At the r²SCAN+rVV10 level, polar orthorhombic (Pca21) HfO2 ((001) film at +1% biaxial strain, uniform polarization reversal with oxygen crossing the cation planes, through Pbcm) (remark: not checked against measurements) shows an energy barrier to polarisation reversal, ΔEb of 169.6 meV per formula unit and a Psp (half the switching charge along c) of 69.2 μC/cm².
According to r2SCAN meta-GGA, polar orthorhombic (Pca21) ZrO₂ with La on 3.12% of the cation sites and F on 1.56% of the anion sites (stress-free, one Zr₃₁LaO₆₃F SQS, most favourable unconstrained ferroelectric reversal path identified in a cell of 32 f.u.) (remark: not checked against measurements; its saddle is one of uniform reversal) has an energy barrier to polarisation reversal, ΔEb of 36.5 meV per formula unit.
According to r2SCAN meta-GGA, Pca2₁ HfO₂ with Zr on 75% of cation sites, the dopants filling neighbouring cation planes one after another along b (polarization flipped uniformly in a stress-free Zr₂₄Hf₈O₆₄ cell, Pbcm route with oxygen moving to the other side of the cation planes) (remark: not checked against measurements) has an energy barrier to polarisation reversal, ΔEb of 152.3 meV per formula unit, a ΔE(reversed − initial), same dopant site occupancy of -0.1 meV per formula unit and a Psp (half the switching charge along c) of 68.1 μC/cm².
According to DFT-LDA, polar orthorhombic (Pca21) Hf₀.₅Zr₀.₅O₂ with Ta on 3.12% of the cation sites and N on 1.56% of the anion sites (stress-free, one Zr₁₆Hf₁₅TaO₆₃N SQS, most favourable unconstrained ferroelectric reversal path identified in a cell of 32 f.u.) (remark: not checked against measurements) has an energy barrier to polarisation reversal, ΔEb of 54.0 meV per formula unit.
According to HSE06 on r²SCAN+rVV10 geometries, HfO₂ (polar orthorhombic Pca2₁) doped with Al on 6.25% of the cation sublattice and charge-balanced by vacancies on 1.56% of O sites (zero stress, single Hf₃₀Al₂O₆₃ SQS, homogeneous polarization switching via the tetragonal phase) (remark: not checked against measurements; the tetragonal structure is distorted) has an energy barrier to polarisation reversal, ΔEb of 54.4 meV per formula unit.
At the r2SCAN meta-GGA level, Pca2₁ Hf₀.₂₅Zr₀.₇₅O₂ with an uncompensated oxygen-vacancy concentration of 1.56% of the O sublattice (no applied stress, one quasirandom Zr₂₄Hf₈O₆₃ supercell, single-domain homogeneous reversal, Pbcm-mediated, O crossing from one side of the cation planes to the other) (remark: not checked against measurements) shows an energy barrier to polarisation reversal, ΔEb of 143.9 meV per formula unit, a ΔE(reversed − initial), same dopant site occupancy of 0.6 meV per formula unit and a Psp (half the switching charge along c) of 67.5 μC/cm².
According to DFT (PBEsol), polar orthorhombic (space group No. 29) HfO₂ with Sn on 3.12% of cation sites and uncompensated V_O on 3.12% of the O sublattice (zero stress, single Hf₃₁SnO₆₂ SQS, homogeneous polarization switching via the tetragonal phase) (remark: not checked against measurements) has an energy barrier to polarisation reversal, ΔEb of 49.1 meV per formula unit, a ΔE(reversed − initial), same dopant site occupancy of 0.2 meV per formula unit and a Psp (half the switching charge along c) of 50.3 μC/cm².
At the DFT-LDA level, polar orthorhombic (Pca21) Hf0.5Zr0.5O2 with La on 3.12% of the cation sites, Y on 3.12% of the cation sites and compensating vacancies on 1.56% of the O sites (stress-free, one quasi-random Hf15Zr15LaYO63 cell, lowest unconstrained path found for polarization reversal in 32 formula units) (remark: not checked against measurements) shows an energy barrier to polarisation reversal, ΔEb of 32.6 meV per formula unit.
According to r²SCAN+rVV10, polar orthorhombic (Pca21) HfO2 with Be on 9.38% of the cation sites and compensating vacancies on 4.69% of the O sites (stress-free, one quasi-random Hf29Be3O61 cell, lowest unconstrained path found for polarization reversal in 32 formula units) (remark: not checked against measurements; the polar phase is strongly distorted; a more distorted form of the stress-free polar phase is lower) has an energy barrier to polarisation reversal, ΔEb of 41.0 meV per formula unit.
At the HSE06 on r²SCAN+rVV10 geometries level, cation-deficient wurtzite AlN with 2.08% of cation sites vacant to compensate O on 6.25% of anion sites (stress: 0, cell: Al₄₇N₄₅O₃, polarization reversal path: lowest found without constraints, formula units switched: 48) (remark: not checked against measurements) shows an energy barrier to polarisation reversal, ΔEb of 80.1 meV per formula unit.
According to r²SCAN+rVV10, polar orthorhombic (Pca21) ZrO2 with Gd on 6.25% of the cation sites and compensating vacancies on 1.56% of the O sites ((111) film at +1% biaxial strain, one quasi-random Zr30Gd2O63 cell, lowest unconstrained path found for polarization reversal in 32 formula units) (remark: not checked against measurements) has an energy barrier to polarisation reversal, ΔEb of 11.7 meV per formula unit.
At the DFT (PBEsol) level, Pca2_1 ZrO₂:(Gd,Ti) with 6.25% Gd and 3.12% Ti on the cation sublattice and 1.56% charge-compensating V_O on the O sublattice (zero stress, single Zr₂₉Gd₂TiO₆₃ SQS, homogeneous polarization switching via the tetragonal phase) (remark: not checked against measurements) shows an energy barrier to polarisation reversal, ΔEb of 19.6 meV per formula unit, a ΔE(reversed − initial), same dopant site occupancy of 0.5 meV per formula unit and a Psp (half the switching charge along c) of 48.1 μC/cm².
At the HSE06 on r²SCAN+rVV10 geometries level, wurtzite AlN alloyed with Ca and Si at 8.33% and 8.33% of the cation sites, respectively (uniform switching path through layered-hexagonal, (0001) film, ε_biax = -3%, one quasirandom Al₄₀Ca₄Si₄N₄₈ cell) (remark: not checked against measurements) shows an energy barrier to polarisation reversal, ΔEb of 686.3 meV per formula unit.
According to HSE06 on r²SCAN+rVV10 geometries, Na-doped wurtzite Zn₀.₆₇Mg₀.₃₃O with 4.17% cation substitution and compensating O vacancies on 2.08% of O sites (stress-free, one Zn₃₀Mg₁₆Na₂O₄₇ SQS, most favourable unconstrained ferroelectric reversal path identified in a cell of 48 f.u.) (remark: not checked against measurements; its saddle is one of uniform reversal) has an energy barrier to polarisation reversal, ΔEb of 55.6 meV per formula unit.
According to r2SCAN meta-GGA, polar orthorhombic (Pca21) HfO2 with Sc on 3.12% of the cation sites and F on 1.56% of the anion sites (stress-free, one quasi-random Hf31ScO63F cell, uniform polarization reversal through the tetragonal structure) (remark: not checked against measurements) has an energy barrier to polarisation reversal, ΔEb of 91.3 meV per formula unit, a ΔE(reversed − initial), same dopant site occupancy of 3.5 meV per formula unit and a Psp (half the switching charge along c) of 50.9 μC/cm².
According to DFT-LDA, polar orthorhombic (Pca21) ZrO2 with Ce on 12.5% of the cation sites (stress-free, one quasi-random Zr28Ce4O64 cell, uniform polarization reversal with oxygen crossing the cation planes, through Pbcm) (remark: not checked against measurements) has an energy barrier to polarisation reversal, ΔEb of 133.5 meV per formula unit, a ΔE(reversed − initial), same dopant site occupancy of -0.2 meV per formula unit and a Psp (half the switching charge along c) of 71.6 μC/cm².